Computed values

| formula | case | method | remark | result |
|---|---|---|---|---|
| amorphous Ga-Zn-O with Ga:Zn = 1:1 | Zn atom (bonded to 3 O; to 4 O without the defect; 2.19 Å from the defect) at an O vacancy (charge +2; the missing O was bonded to 1 Ga and 3 Zn; nearest metals Ga at 2.1 Å, Zn at 2.2 Å, Zn at 2.3 Å, Zn at 2.4 Å and Zn at 3.7 Å) | HSE06 on r2SCAN geometries | such values missed their lab check; a learned potential made the glass | ⁶⁷Zn C_Q 56.5 MHz |
| amorphous In-Zn oxide (In:Zn = 1:2) | Zn atom (bonded to 4 O at 1.90 to 2.00 Å), defect-free, quenched sample 6 | DFT (r2SCAN) | such values missed their lab check; a learned potential made the glass | ⁶⁷Zn C_Q 24.8 MHz; electric field gradient asymmetry parameter 0.48 |
| amorphous In-Zn-O with In:Zn = 1:5 | Zn atom (bonded to 4 O; 3.48 Å from the defect) at an O vacancy (charge 0; the missing O was bonded to 4 Zn; nearest metals Zn at 1.7 Å, Zn at 1.8 Å, Zn at 1.9 Å, Zn at 2.1 Å and Zn at 3.2 Å) | LAK on r2SCAN geometries | such values missed their lab check; a learned potential made the glass; it may ionize in a larger cell | ⁶⁷Zn C_Q -16.2 MHz |
| amorphous Ga-Zn-O with Ga:Zn = 1:5 | Zn atom (bonded to 3 O at 1.81 to 2.04 Å), quenched structure 7, no defects | HSE06 on r2SCAN geometries | such values missed their lab check; a learned potential made the glass | ⁶⁷Zn C_Q 49.5 MHz |
| amorphous Ga-Zn-O with Ga:Zn = 1:2 | Zn atom (bonded to 4 O at 1.94 to 2.02 Å), quenched structure 6, no defects | HSE06 on r2SCAN geometries | such values missed their lab check; a learned potential made the glass | ⁶⁷Zn C_Q 28.9 MHz |